We ran PBE+D3(BJ) on triclinic Sn3Se4S2 in P-1, No. 2 and found that its electron band mass is 0.30 m0.